Simulation summary

## Ru(0001) (clean surface), HfCl4 adsorbed on a full inhibitor layer of 1-hexene (bound by BuCHCH2 → C6H11* + ½ H2; 4.4 per nm²), surface cell area 1.57 nm²
r2SCAN+rVV10 results
remark: not checked against measurements
molecular adsorption energy (negative if bound): -0.51 eV

## Co(0001) (clean surface), reaction C6H17N2Si* → CH2* + C5H15N2Si* at a full inhibitor layer of bis(dimethylamino)dimethylsilane (bound by SiMe2(NMe2)2 → SiC6H17N2* + ½ H2; 0.7 per nm²), surface cell area 1.47 nm²
transition-state theory on optB88-vdW//r2SCAN+rVV10 results
remark: r2SCAN+rVV10 missed its lab check on layers' densities and losses; with estimated vibrations
Arrhenius activation energy of the forward reaction at 250 °C: 0.21 eV
log10 of the first-order rate constant of the forward reaction in s⁻¹ at 250 °C: 10.9
log10 of the site-normalised forward rate (s⁻¹) at 250 °C, reverse step neglected: 10.9